{"compound": "Cu (111), bare", "system": "reaction [C2H5O]* + HfCl4 → Cl* + [C2H5O]HfCl3 at a full inhibitor layer of ethanol (bound by EtOH → C2H5O* + ½ H2; 4.7 per nm²), 1.48 nm² cell", "method": "r²SCAN+rVV10", "q_Bader of the reacting Cu atom at the transition state [e]": 0.12, "q_Bader of the reacting O atom at the transition state [e]": -1.20, "q_Bader of the reacting Hf atom at the transition state [e]": 2.47, "q_Bader of the reacting Cl atom at the transition state [e]": -0.63}
{"compound": "Cu2O(100) with 5.6 bridging OH per nm² (a model of copper's native oxide)", "system": "reaction RuCp2 → C10H9Ru* + H* (by C-H scission, and then H2O leaves to the gas, taking the surface's OH with it; RuCp2 = bis(cyclopentadienyl)ruthenium), 1.43 nm² cell", "method": "r²SCAN+rVV10", "q_Bader of the reacting Cu atom at the transition state [e]": 0.55, "q_Bader of the reacting O atom at the transition state [e]": -1.17, "q_Bader of the reacting C atom at the transition state [e]": -0.43, "q_Bader of the reacting H atom at the transition state [e]": 0.42}